DFT results

Calculations on an O vacancy close to the o-HfO$_2$(100)/a-SiO$_2$ heterointerface (4.5 Å into orthorhombic HfO$_2$ from interface 1, site bonded to 3 Hf) with HSE06 (remark: one site in one model; this method missed its lab check) yield a spacing of the (q/q−1) and (q+1/q) charge transition levels, U_eff = ε(q/q−1) − ε(q+1/q), at q = 0 of 1.28 eV and a spacing of the (q/q−1) and (q+1/q) charge transition levels, U_eff = ε(q/q−1) − ε(q+1/q), at q = -1 of -0.32 eV. With TASK, we obtain for C on Si's site near the interface of nitrided SiO2 on the polar faces of 4H-SiC (1.9 Å into the amorphous SiO2 from interface 2, the C face, (000-1), of 4H-SiC against nitrided SiO2, at a site bonded to 4 O) (remark: one site in one model; the same calculation in HSE06 missed its lab check) a spacing of the (q/q−1) and (q+1/q) charge transition levels, U_eff = ε(q/q−1) − ε(q+1/q), at q = +1 of 0.35 eV. Calculations on extra O atom at an interstitial site near the amorphous ZrO$_2$/amorphous Al$_2$O$_3$ interface (z = 0.9 Å into a-Al$_2$O$_3$ (z = 0 at interface 1), bonding neighbors: q = +2, 2 Al + 1 Zr, and q = -2, 3 Al) with r2SCAN (remark: one site in one model; the defect moves or rebonds away from this site; not converged with the cell's size; its depth differs with its charge; the same calculation in HSE06 missed its lab check) yield a spacing of the (q/q−1) and (q+1/q) charge transition levels, U_eff = ε(q/q−1) − ε(q+1/q), at q = 0 of 1.67 eV and a spacing of the (q/q−1) and (q+1/q) charge transition levels, U_eff = ε(q/q−1) − ε(q+1/q), at q = -1 of -1.18 eV. Calculations on an In vacancy near the interface of Al2O3 on In0.5Ga0.5As(110) (2.6 Å into the In0.5Ga0.5As from interface 2, the lower (110) face of In0.5Ga0.5As against Al2O3, at a site bonded to 4 As) with r2SCAN (remark: one site in one model; includes a wider rearrangement of the stack; the carrier is trapped on other atoms nearby; the defect moves or rebonds away from this site; not converged with the cell's size; an unsure charge correction; the same calculation in HSE06 missed its lab check) yield a spacing of the (q/q−1) and (q+1/q) charge transition levels, U_eff = ε(q/q−1) − ε(q+1/q), at q = -1 of 2.17 eV. Calculations on H_i near the interface of In$_{0.5}$Ga$_{0.5}$As grown pseudomorphically on InP(001) (d = 7.0 Å from interface 1 into InP, 1 P bond(s) for q = +1, 1 In bond(s) for q = -1) with r2SCAN (remark: one site in one model; its depth differs with its charge; the same calculation in HSE06 missed its lab check) yield a spacing of the (q/q−1) and (q+1/q) charge transition levels, U_eff = ε(q/q−1) − ε(q+1/q), at q = 0 of -0.58 eV. With HSE06, we obtain for extra O atom at an interstitial site near the amorphous Al$_2$O$_3$/amorphous InGa$_3$Zn$_2$O$_8$ interface (d = 0.2 Å from interface 1 into a-InGa$_3$Zn$_2$O$_8$, bonding: 1 O (q = +2), 2 Ga + 2 Zn (q = -2)) (remark: one site in one model; includes a wider rearrangement of the stack; the defect moves or rebonds away from this site; this method missed its lab check) a spacing of the (q/q−1) and (q+1/q) charge transition levels, U_eff = ε(q/q−1) − ε(q+1/q), at q = +1 of 0.52 eV. Calculations on V_Ga near the SiO$_2$/(1-100)-oriented GaN interface (depth in GaN = 0.6 Å relative to interface 2, first-shell neighbours 3×N, 1×O) with TASK (remark: one site in one model; includes a wider rearrangement of the stack; the carrier is trapped on other atoms nearby; not converged with the cell's size; the same calculation in HSE06 missed its lab check) yield a spacing of the (q/q−1) and (q+1/q) charge transition levels, U_eff = ε(q/q−1) − ε(q+1/q), at q = +2 of -0.43 eV, a spacing of the (q/q−1) and (q+1/q) charge transition levels, U_eff = ε(q/q−1) − ε(q+1/q), at q = +1 of 2.42 eV and a spacing of the (q/q−1) and (q+1/q) charge transition levels, U_eff = ε(q/q−1) − ε(q+1/q), at q = 0 of 0.30 eV. With HSE06, we obtain for interstitial O near the interface of amorphous HfO2 on amorphous In2O3 (0.3 Å into the amorphous HfO2 from interface 2, bonded to 1 Hf + 2 O at charge +2, bonded to 3 Hf at charge -2) (remark: one site in one model; includes a wider rearrangement of the stack; not converged with the cell's size; its depth differs with its charge; this method missed its lab check) a spacing of the (q/q−1) and (q+1/q) charge transition levels, U_eff = ε(q/q−1) − ε(q+1/q), at q = -1 of -0.68 eV.